Q: What does r2SCAN+rVV10 give for melt-quenched amorphous zirconium titanium silicon yttrium oxide (Ti/(Zr+Ti+Si+Y) = 0.29, Si/(Zr+Ti+Si+Y) = 0.17, Y/(Zr+Ti+Si+Y) = 0.15) (remark: a learned potential made the glass)?
A: The gravimetric density is 4.422 g cm⁻³, the elastic modulus is 102 GPa, the mean number of nearest neighbours around a cation is 5.79, the avg. bond length is 2.049 Å and the ΔE_form is -3.45 eV per atom.

Task: estimate the r2SCAN+rVV10 result for melt-quenched amorphous As–Sb–Se (9 at.% As, 59 at.% Sb and 32 at.% Se) (remark: a learned potential made the glass).
Answer: gravimetric density 5.684 g cm⁻³, elastic modulus 26.2 GPa, average number of nearest neighbors per atom 2.80, avg. bond length 2.748 Å and ΔE_form -0.0260 eV per atom

Q: What does r²SCAN give for amorphous Co78B16Hf6 (remark: a learned potential made the glass)?
A: The gravimetric density is 9.207 g cm⁻³, the average number of nearest neighbors per atom is 12.2, the avg. bond length is 2.458 Å and the ΔE_form is -0.0185 eV per atom.

Q: What does r2SCAN+rVV10 give for melt-quenched amorphous Ti-Hf-O (cation ratio Ti:Hf = 85:15) (remark: a learned potential made the glass)?
A: The gravimetric density is 4.767 g cm⁻³, the elastic modulus is 123 GPa, the mean number of nearest neighbours around a cation is 5.71, the avg. bond length is 1.968 Å and the ΔE_form is -3.36 eV per atom.

Q: What does r2SCAN+rVV10 give for melt-quenched amorphous ITZO (Sn:Zn:In = 63:26:11) (remark: a learned potential made the glass)?
A: The gravimetric density is 6.465 g cm⁻³, the elastic modulus is 119 GPa, the mean number of nearest neighbours around a cation is 5.47, the avg. bond length is 2.059 Å and the ΔE_form is -1.72 eV per atom.

Q: What does r2SCAN+rVV10 give for melt-quenched amorphous indium aluminum tin oxide (Al/(In+Al+Sn) = 0.38, Sn/(In+Al+Sn) = 0.22) (remark: a learned potential made the glass)?
A: The gravimetric density is 5.592 g cm⁻³, the elastic modulus is 119 GPa, the mean number of nearest neighbours around a cation is 5.29, the avg. bond length is 2.022 Å and the ΔE_form is -2.29 eV per atom.

Task: estimate the r2SCAN+rVV10 result for melt-quenched amorphous silicon potassium oxide (K/(Si+K) = 0.05) (remark: a learned potential made the glass).
Answer: gravimetric density 2.210 g cm⁻³, elastic modulus 61.2 GPa, mean number of nearest neighbours around a cation 4.14, avg. bond length 1.727 Å and ΔE_form -2.96 eV per atom

Q: What does r2SCAN+rVV10 give for melt-quenched amorphous indium magnesium tin tungsten oxide (Mg/(In+Mg+Sn+W) = 0.27, Sn/(In+Mg+Sn+W) = 0.19, W/(In+Mg+Sn+W) = 0.17) (remark: a learned potential made the glass)?
A: The gravimetric density is 6.276 g cm⁻³, the elastic modulus is 99.6 GPa, the mean number of nearest neighbours around a cation is 5.50, the avg. bond length is 2.057 Å and the ΔE_form is -2.14 eV per atom.

Q: What does r²SCAN give for a-Fe–Ta–B (66 at.% Fe, 14 at.% Ta and 20 at.% B) (remark: a learned potential made the glass)?
A: The gravimetric density is 9.377 g cm⁻³, the average number of nearest neighbors per atom is 12.1, the avg. bond length is 2.523 Å and the ΔE_form is 0.0116 eV per atom.

Task: estimate the r2SCAN+rVV10 result for amorphous Ta53La38Ti9 oxide (remark: a learned potential made the glass).
Answer: gravimetric density 7.043 g cm⁻³, elastic modulus 87.2 GPa, mean number of nearest neighbours around a cation 6.37, avg. bond length 2.210 Å and ΔE_form -3.37 eV per atom

Task: estimate the r2SCAN+rVV10 result for melt-quenched amorphous In–Ge–Te (20 at.% In, 17 at.% Ge and 63 at.% Te) (remark: a learned potential made the glass).
Answer: gravimetric density 5.653 g cm⁻³, elastic modulus 24.9 GPa, average number of nearest neighbors per atom 3.03, avg. bond length 2.801 Å and ΔE_form -0.132 eV per atom

Task: estimate the r2SCAN+rVV10 result for melt-quenched amorphous hafnium silicon zirconium oxide (Hf₀.₆₇Si₀.₂₇Zr₀.₀₆O₂) (remark: a learned potential made the glass).
Answer: gravimetric density 7.073 g cm⁻³, elastic modulus 106 GPa, mean number of nearest neighbours around a cation 5.63, avg. bond length 2.010 Å and ΔE_form -3.48 eV per atom

Q: What does r2SCAN+rVV10 give for melt-quenched amorphous Ge–S (33 at.% Ge and 67 at.% S) (remark: a learned potential made the glass)?
A: The gravimetric density is 2.699 g cm⁻³, the elastic modulus is 15.4 GPa, the average number of nearest neighbors per atom is 2.65, the avg. bond length is 2.233 Å and the ΔE_form is -0.279 eV per atom.

Q: What does r2SCAN+rVV10 give for melt-quenched amorphous hafnium tantalum zirconium oxide (Ta/(Hf+Ta+Zr) = 0.17, Zr/(Hf+Ta+Zr) = 0.17) (remark: a learned potential made the glass)?
A: The gravimetric density is 8.429 g cm⁻³, the elastic modulus is 129 GPa, the mean number of nearest neighbours around a cation is 6.33, the avg. bond length is 2.093 Å and the ΔE_form is -3.57 eV per atom.

Q: What does r2SCAN+rVV10 give for melt-quenched amorphous Ga–Sb–Te (23 at.% Ga, 30 at.% Sb and 47 at.% Te) (remark: a learned potential made the glass)?
A: The gravimetric density is 5.688 g cm⁻³, the elastic modulus is 29.5 GPa, the average number of nearest neighbors per atom is 3.11, the avg. bond length is 2.769 Å and the ΔE_form is -0.126 eV per atom.

Task: estimate the r2SCAN+rVV10 result for melt-quenched amorphous SiMgON (35.1 at.% Si, 8.2 at.% Mg, 13 at.% O and 43.6 at.% N) (remark: a learned potential made the glass).
Answer: gravimetric density 2.932 g cm⁻³, elastic modulus 201 GPa, mean number of nearest neighbours around a cation 4.09, avg. bond length 1.802 Å and ΔE_form -1.50 eV per atom

Q: What does r2SCAN+rVV10 give for melt-quenched amorphous As–Se (38 at.% As and 62 at.% Se) (remark: a learned potential made the glass)?
A: The gravimetric density is 4.422 g cm⁻³, the elastic modulus is 14.0 GPa, the average number of nearest neighbors per atom is 2.38, the avg. bond length is 2.424 Å and the ΔE_form is -0.0307 eV per atom.

Q: What does r2SCAN+rVV10 give for melt-quenched amorphous hafnium aluminum niobium oxide (Al/(Hf+Al+Nb) = 0.32, Nb/(Hf+Al+Nb) = 0.06) (remark: a learned potential made the glass)?
A: The gravimetric density is 7.484 g cm⁻³, the elastic modulus is 152 GPa, the mean number of nearest neighbours around a cation is 5.80, the avg. bond length is 2.022 Å and the ΔE_form is -3.51 eV per atom.

Q: What does r2SCAN+rVV10 give for melt-quenched amorphous aluminum barium magnesium oxide (Ba/(Al+Ba+Mg) = 0.39, Mg/(Al+Ba+Mg) = 0.1) (remark: a learned potential made the glass)?
A: The gravimetric density is 4.147 g cm⁻³, the elastic modulus is 65.0 GPa, the mean number of nearest neighbours around a cation is 5.19, the avg. bond length is 2.314 Å and the ΔE_form is -3.18 eV per atom.

Task: estimate the a learned potential result for amorphous Ge40Si11Se32.8Te16.2.
Answer: specific mass 4.494 g cm⁻³, atomic density (N) 34.39 atoms/nm³ and average number of nearest neighbors per atom 3.057

Task: estimate the r2SCAN+rVV10 result for melt-quenched amorphous Ge–Sb–Se (13 at.% Ge, 48 at.% Sb and 39 at.% Se) (remark: a learned potential made the glass).
Answer: gravimetric density 5.482 g cm⁻³, elastic modulus 26.5 GPa, average number of nearest neighbors per atom 2.84, avg. bond length 2.682 Å and ΔE_form -0.0577 eV per atom

Task: estimate the r2SCAN+rVV10 result for amorphous Al61La39 oxide (remark: a learned potential made the glass).
Answer: gravimetric density 4.638 g cm⁻³, elastic modulus 104 GPa, mean number of nearest neighbours around a cation 5.44, avg. bond length 2.169 Å and ΔE_form -3.47 eV per atom

Q: What does r2SCAN+rVV10 give for melt-quenched amorphous Ge–Te–S (17 at.% Ge, 30 at.% Te and 53 at.% S) (remark: a learned potential made the glass)?
A: The gravimetric density is 3.742 g cm⁻³, the elastic modulus is 15.9 GPa, the average number of nearest neighbors per atom is 2.39, the avg. bond length is 2.364 Å and the ΔE_form is -0.0847 eV per atom.

Q: What does r2SCAN+rVV10 give for melt-quenched amorphous silicon aluminum zirconium oxide (Al/(Si+Al+Zr) = 0.37, Zr/(Si+Al+Zr) = 0.12) (remark: a learned potential made the glass)?
A: The gravimetric density is 2.948 g cm⁻³, the elastic modulus is 89.8 GPa, the mean number of nearest neighbours around a cation is 4.36, the avg. bond length is 1.764 Å and the ΔE_form is -3.10 eV per atom.

Task: estimate the r2SCAN+rVV10 result for amorphous Ti49Hf31Sr13Ta7 oxide (remark: a learned potential made the glass).
Answer: gravimetric density 6.026 g cm⁻³, elastic modulus 106 GPa, mean number of nearest neighbours around a cation 6.05, avg. bond length 2.108 Å and ΔE_form -3.44 eV per atom

Q: What does a learned potential give for melt-quenched amorphous Ge–Si–As–Se (18 at.% Ge, 11 at.% Si, 27 at.% As and 44 at.% Se)?
A: The specific mass is 4.075 g cm⁻³, the atomic density (N) is 34.49 atoms/nm³ and the average number of nearest neighbors per atom is 2.855.

Q: What does r2SCAN+rVV10 give for amorphous Al64Ca27Si9 oxide (remark: a learned potential made the glass)?
A: The gravimetric density is 2.883 g cm⁻³, the elastic modulus is 99.2 GPa, the mean number of nearest neighbours around a cation is 4.67, the avg. bond length is 1.975 Å and the ΔE_form is -3.25 eV per atom.

Task: estimate the r2SCAN+rVV10 result for amorphous Ga95Zn5 oxide (remark: a learned potential made the glass).
Answer: gravimetric density 5.317 g cm⁻³, elastic modulus 116 GPa, mean number of nearest neighbours around a cation 4.62, avg. bond length 1.901 Å and ΔE_form -1.99 eV per atom

Q: What does r2SCAN+rVV10 give for amorphous Si65La30Al5 oxynitride with 19% N (remark: a learned potential made the glass)?
A: The gravimetric density is 3.973 g cm⁻³, the elastic modulus is 86.2 GPa, the mean number of nearest neighbours around a cation is 4.91, the avg. bond length is 2.044 Å and the ΔE_form is -2.86 eV per atom.

Q: What does r2SCAN+rVV10 give for amorphous As36Sb20In13S31 (remark: a learned potential made the glass)?
A: The gravimetric density is 4.879 g cm⁻³, the elastic modulus is 34.5 GPa, the average number of nearest neighbors per atom is 3.16, the avg. bond length is 2.587 Å and the ΔE_form is -0.142 eV per atom.

Q: What does r2SCAN+rVV10 give for amorphous As37Ge13Sb8Te42 (remark: a learned potential made the glass)?
A: The gravimetric density is 5.384 g cm⁻³, the elastic modulus is 23.7 GPa, the average number of nearest neighbors per atom is 2.77, the avg. bond length is 2.640 Å and the ΔE_form is 0.0771 eV per atom.

Q: What does r2SCAN+rVV10 give for melt-quenched amorphous titanium tantalum hafnium oxide (Ta/(Ti+Ta+Hf) = 0.36, Hf/(Ti+Ta+Hf) = 0.05) (remark: a learned potential made the glass)?
A: The gravimetric density is 5.980 g cm⁻³, the elastic modulus is 121 GPa, the mean number of nearest neighbours around a cation is 5.79, the avg. bond length is 1.967 Å and the ΔE_form is -3.21 eV per atom.